compound; space group; case; method; remark; result
FeCo4Pt; P6/mmm; (10-10) surface, 13.8 Å film; DFT-PBEsol; -; "mean nearest-neighbor separation 2.338 angstrom; distance between the top and bottom atomic planes of the slab 12.45 angstrom; shortest interatomic distance 2.203 angstrom"
La-Au-Ga-Al compound LaAuGaAl2; -; (100)-oriented film, film thickness ca. 9 Å, Miller indices {100} in the underlying tetragonal lattice, In substitution at the outermost Al positions; DFT-PBEsol; -; "mean nearest-neighbor separation 2.712 angstrom; geometric thickness (center to center of the outermost atoms) 7.556 angstrom; distance from a substituent to the closest unsubstituted atom of the slab 2.740 angstrom"
tetragonal Y-Sc-In compound Y2ScIn2(100) surface; P4/mbm; 3.9 Å thick layer; DFT-r2SCAN; -; "mean nearest-neighbor separation 3.024 angstrom; distance between the top and bottom atomic planes of the slab 2.137 angstrom; shortest interatomic distance 3.005 angstrom"
Ta5Mo4Co; P4/mmm; (110) surface, 9.0 Å film; DFT-r2SCAN; -; "mean nearest-neighbor separation 2.658 angstrom; distance between the top and bottom atomic planes of the slab 6.822 angstrom; shortest interatomic distance 2.440 angstrom"
tetragonal EuAgSeF(100) surface; P4/nmm; 10.2 Å thick layer; DFT-PBEsol; -; "mean nearest-neighbor separation 2.535 angstrom; distance between the top and bottom atomic planes of the slab 8.326 angstrom; shortest interatomic distance 2.342 angstrom"
monoclinic thallium iron selenide TlFeSe2(100) surface; C2/m; 5.1 Å thick layer; DFT-PBEsol; -; "mean nearest-neighbor separation 2.410 angstrom; distance between the top and bottom atomic planes of the slab 3.673 angstrom; shortest interatomic distance 2.234 angstrom"
Y2PtSi; Amm2; (010) surface, 4.0 Å film; DFT-r2SCAN; -; "mean nearest-neighbor separation 2.622 angstrom; distance between the top and bottom atomic planes of the slab 2.613 angstrom; shortest interatomic distance 2.458 angstrom"
monoclinic GaAlSSe2(010) surface; Cc; 11.5 Å thick layer; DFT-HSE06; -; "mean nearest-neighbor separation 2.273 angstrom; distance between the top and bottom atomic planes of the slab 10.05 angstrom; shortest interatomic distance 2.187 angstrom"
Ta-Au compound TaAu; -; (101)-oriented film, thickness ≈ 8 Å, indexed as {221} in the underlying cubic cell, Cu substituted for the outermost Au; DFT-PBEsol; -; "mean nearest-neighbor separation 2.692 angstrom; geometric thickness (center to center of the outermost atoms) 6.665 angstrom; distance from a substituent to the closest unsubstituted atom of the slab 2.692 angstrom"
trigonal magnesium boride Mg2B(11-20) surface; P-3m1; 9.4 Å thick layer; DFT-r2SCAN; -; "mean nearest-neighbor separation 2.395 angstrom; distance between the top and bottom atomic planes of the slab 8.259 angstrom; shortest interatomic distance 1.611 angstrom"
Cs2TiF4Cl2; C2/m; (010) surface, 13.7 Å film; DFT-PBEsol; -; "mean nearest-neighbor separation 2.233 angstrom; distance between the top and bottom atomic planes of the slab 12.66 angstrom; shortest interatomic distance 1.829 angstrom"
InGa2B2Sb5; R3m; (11-20) surface, 8.2 Å film; DFT-r2SCAN; -; "mean nearest-neighbor separation 2.431 angstrom; distance between the top and bottom atomic planes of the slab 7.534 angstrom; shortest interatomic distance 2.246 angstrom"
orthorhombic TiSiC2(010) surface; Pmc2_1; 11.9 Å thick layer; DFT-HSE06; -; "mean nearest-neighbor separation 1.908 angstrom; distance between the top and bottom atomic planes of the slab 9.647 angstrom; shortest interatomic distance 1.870 angstrom"
TiSnSe4; C2/m; sheet, 4 layers; rVV10; -; "mean nearest-neighbor separation 2.629 angstrom; geometric thickness (center to center of the outermost atoms) 21.23 angstrom; mean interlayer d-spacing 6.008 angstrom"
BaGa; I4/mmm; (100) surface, 7.3 Å film; DFT-r2SCAN; -; "mean nearest-neighbor separation 2.920 angstrom; distance between the top and bottom atomic planes of the slab 5.550 angstrom; shortest interatomic distance 2.447 angstrom"
triclinic CuWO4; P-1; (100) surface, 4.6 Å film; DFT-r2SCAN; not the ground state; "mean nearest-neighbor separation 1.753 angstrom; distance between the top and bottom atomic planes of the slab 4.678 angstrom; shortest interatomic distance 1.718 angstrom"
hexagonal Hf-Ga-Bi compound Hf6GaBi2(10-10) surface; P-62m; 13.1 Å thick layer; DFT-r2SCAN; -; "mean nearest-neighbor separation 2.817 angstrom; distance between the top and bottom atomic planes of the slab 11.33 angstrom; shortest interatomic distance 2.664 angstrom"
La3NPBi; P21/m; (110) surface, 7.7 Å film; DFT-r2SCAN; -; "mean nearest-neighbor separation 2.596 angstrom; distance between the top and bottom atomic planes of the slab 7.100 angstrom; shortest interatomic distance 2.151 angstrom"
orthorhombic Mo-Ag compound Mo6Ag(010) surface; Fmmm; 6.6 Å thick layer; DFT-r2SCAN; -; "mean nearest-neighbor separation 2.644 angstrom; distance between the top and bottom atomic planes of the slab 4.603 angstrom; shortest interatomic distance 2.581 angstrom"
tetragonal titanium chromium germanide Ti4CrGe3(101) surface; I4/mcm; 6.6 Å thick layer; DFT-PBEsol; doubtful; "mean nearest-neighbor separation 2.527 angstrom; distance between the top and bottom atomic planes of the slab 5.470 angstrom; shortest interatomic distance 2.323 angstrom"
tetragonal Zr-Mo compound Zr5Mo(110) surface; P4/mmm; 4.7 Å thick layer; DFT-r2SCAN; -; "mean nearest-neighbor separation 2.800 angstrom; distance between the top and bottom atomic planes of the slab 2.273 angstrom; shortest interatomic distance 2.669 angstrom"
orthorhombic Ca-Y-Cu-Ga compound CaYCu2Ga4(110) surface; Amm2; 7.1 Å thick layer; DFT-r2SCAN; -; "mean nearest-neighbor separation 2.555 angstrom; distance between the top and bottom atomic planes of the slab 6.713 angstrom; shortest interatomic distance 2.434 angstrom"
Ru2PtAl3; P4/mmm; (101) surface, 8.6 Å film; DFT-r2SCAN; -; "mean nearest-neighbor separation 2.497 angstrom; distance between the top and bottom atomic planes of the slab 7.314 angstrom; shortest interatomic distance 2.444 angstrom"
BaSrPBr; R3m; (11-20) surface, 9.0 Å film; DFT-HSE06; -; "mean nearest-neighbor separation 3.003 angstrom; distance between the top and bottom atomic planes of the slab 6.838 angstrom; shortest interatomic distance 2.914 angstrom"